With DFT (PBEsol), we obtain for Ag1 Si1 Zr1 [P$\bar{6}$m2] a lowest ω$_{opt}$(Γ) (< 0 if imaginary) of 105.0 1/cm. Calculations on Cd1 Cu2 S2 Si1 Te2 [Fmm2] (under 2 GPa pressure) with r2SCAN meta-GGA yield a lowest ω$_{opt}$(Γ) (< 0 if imaginary) of 39.81 1/cm. Calculations on Au1 P1 S2 [Pm] with HSE06+D3 yield a lowest ω$_{opt}$(Γ) (< 0 if imaginary) of 104.6 1/cm. Calculations on Ta3TiC2 [Pm] with DFT (PBEsol) yield a lowest ω$_{opt}$(Γ) (< 0 if imaginary) of 123.9 1/cm. With DFT (PBEsol), we obtain for Ti3NbRu4 [P4/mmm] a lowest ω$_{opt}$(Γ) (< 0 if imaginary) of 81.56 1/cm. Calculations on Au1 Cd1 Ni2 [P4/mmm] (ε_[100] = -0.5%, uniaxial) with PET-MAD-S 1.6 (machine-learned potential) yield a lowest ω$_{opt}$(Γ) (< 0 if imaginary) of 94.89 1/cm. With MACE-MPA-0 (machine-learned potential), we obtain for C1 V2 [P$\bar{3}$m1] (under +5.4% shear between [0001] and [1$\bar{1}$00]) a lowest ω$_{opt}$(Γ) (< 0 if imaginary) of 177.2 1/cm. Calculations on MgO [I4/m] with DFT (PBEsol) yield a lowest ω$_{opt}$(Γ) (< 0 if imaginary) of 115.3 1/cm, an orientationally averaged electronic relative permittivity ε$_r$,∞ of 2.722, a zero-frequency electronic refractive index (directional average) of 1.650 and a n$_e$ − n$_o$ of 0.013. Experimentally, MgO (Fm-3m) has an electronic permittivity of 2.95 (square of refractive index) and a refractive index of 1.736 (mean index). Calculations on Si2 Zr1 [Cmcm] (ε_[100] = -3%, uniaxial) with PET-OMat-S (machine-learned potential) yield a lowest ω$_{opt}$(Γ) (< 0 if imaginary) of 153.9 1/cm. With MACE-MPA-0 (machine-learned potential), we obtain for Cu2 Mg1 O1 Se3 Sn1 [Cm] a lowest ω$_{opt}$(Γ) (< 0 if imaginary) of 51.52 1/cm. With r2SCAN meta-GGA, we obtain for Ag3 Cu1 Ni1 [Cm] a lowest ω$_{opt}$(Γ) (< 0 if imaginary) of 98.16 1/cm. Calculations on I2 O2 Pb2 Zn1 [C2/m] with rVV10 yield a lowest ω$_{opt}$(Γ) (< 0 if imaginary) of 49.88 1/cm. Calculations on 1T-TaS$_2$ [P$\bar{3}$m1] (+2.4% equibiaxial strain in (0001), other strain components zero) with r2SCAN+D3(BJ) yield a lowest ω$_{opt}$(Γ) (< 0 if imaginary) of 199.6 1/cm. With PET-OMAD-S (machine-learned potential), we obtain for Ca1 Ge1 Ir2 Si1 [I4mm] a lowest ω$_{opt}$(Γ) (< 0 if imaginary) of 121.8 1/cm. Calculations on TiCrRu5Ir [Amm2] (at 12 GPa) with DFT (PBEsol) yield a lowest ω$_{opt}$(Γ) (< 0 if imaginary) of 116.1 1/cm. With DFT (PBEsol), we obtain for La1 Pt1 Si3 [I4mm] a lowest ω$_{opt}$(Γ) (< 0 if imaginary) of 104.7 1/cm. Calculations on ordered Ca$_4$NBiTe$_{0.5}$Se$_{0.5}$ [Amm2] with r2SCAN meta-GGA yield a lowest ω$_{opt}$(Γ) (< 0 if imaginary) of 44.56 1/cm. Calculations on Al2 Mo1 Pt1 [P4/mmm] (under biaxial strain of -3% in the (001) plane) with rev-vdW-DF2 yield a lowest ω$_{opt}$(Γ) (< 0 if imaginary) of 116.1 1/cm. Calculations on Ga4 Mn1 Re3 Si4 [I4mm] with DFT (PBEsol) yield a lowest ω$_{opt}$(Γ) (< 0 if imaginary) of 106.2 1/cm. With PET-MAD-S 1.6 (machine-learned potential), we obtain for Ga1 In1 Mg1 Se2 Te2 [C2] a lowest ω$_{opt}$(Γ) (< 0 if imaginary) of 61.18 1/cm. With r2SCAN meta-GGA, we obtain for ordered Zn$_{0.5}$Cd$_{0.5}$O [P4/mmm] (+3.6% [001] uniaxial strain, lateral dimensions fixed) a lowest ω$_{opt}$(Γ) (< 0 if imaginary) of -174.7 1/cm. Calculations on Al2 Cu1 Se1 Te3 [P1] with DFT (PBEsol) yield a lowest ω$_{opt}$(Γ) (< 0 if imaginary) of 57.01 1/cm. With vdW-DF-C09, we obtain for Si2 Te1 [Cmcm] (under 2 GPa pressure) a lowest ω$_{opt}$(Γ) (< 0 if imaginary) of 13.89 1/cm. Calculations on C4 V3 [Immm] with DFT (PBEsol) yield a lowest ω$_{opt}$(Γ) (< 0 if imaginary) of -214.2 1/cm. With HSE06 hybrid DFT, we obtain for NbNiSn [F-43m] (at 3 GPa) a lowest ω$_{opt}$(Γ) (< 0 if imaginary) of 204.8 1/cm. Calculations on Cs1 Ir1 Te2 [R$\bar{3}$m] (+2.25% [0001] uniaxial strain, lateral dimensions fixed) with r2SCAN meta-GGA yield a lowest ω$_{opt}$(Γ) (< 0 if imaginary) of 45.27 1/cm, an orientationally averaged electronic relative permittivity ε$_r$,∞ of 10.75 and a zero-frequency electronic refractive index (directional average) of 3.279. With PET-MAD-S 1.6 (machine-learned potential), we obtain for LaYPdZn [F-43m] a lowest ω$_{opt}$(Γ) (< 0 if imaginary) of 54.63 1/cm. Calculations on ordered Ga$_{0.25}$Al$_{0.75}$As$_{0.5}$P$_{0.25}$Sb$_{0.25}$ [Pm] with r2SCAN meta-GGA yield a lowest ω$_{opt}$(Γ) (< 0 if imaginary) of 59.21 1/cm. With r2SCAN+D3(BJ), we obtain for Br1 I1 [Cmcm] a lowest ω$_{opt}$(Γ) (< 0 if imaginary) of 34.93 1/cm. Calculations on Cl1 H1 Pb1 Se1 [C2/m] (under biaxial strain of -1.5% in the (001) plane) with r2SCAN+rVV10 yield a lowest ω$_{opt}$(Γ) (< 0 if imaginary) of 30.85 1/cm. Calculations on Ag2Au3Zn [P4/mmm] with PET-OMat-S (machine-learned potential) yield a lowest ω$_{opt}$(Γ) (< 0 if imaginary) of 43.46 1/cm. With MACE-MPA-0 (machine-learned potential), we obtain for Ge2 Ni1 Ru1 Sr1 [I$\bar{4}$m2] (under biaxial strain of -1.5% in the (001) plane) a lowest ω$_{opt}$(Γ) (< 0 if imaginary) of 109.0 1/cm.